The (001) surface of Ni4GeB [Pnma] (no spin) was studied in r2SCAN, where its electron work function equals 4.8 eV.

a (10-10)-oriented trigonal Cs2PtZn surface [P-3m1] was studied in r2SCAN+rVV10, where its electron work function equals 1.8 eV.

Within LDA, the (114) surface of TiAl2Ge [I4/mmm] is found to have an electron work function of 4.3 eV.

The (001) surface of ZrIn2 [I41/amd] was studied in r2SCAN, where its electron work function equals 3.9 eV.

Within r2SCAN, a (100)-oriented orthorhombic BaAl3 surface [Cmcm] is found to have an electron work function of 3.1 eV.

The (110) surface of NbFeSi2 [Pbam] was studied in r2SCAN, where its electron work function equals 4.2 eV.

a (112)-oriented S-phase MgCuAl2 surface was studied in r2SCAN, where its electron work function equals 4.2 eV.

a (100)-oriented monoclinic RhCuGa2 surface [P2_1] was studied in r2SCAN+rVV10, where its electron work function equals 4.6 eV.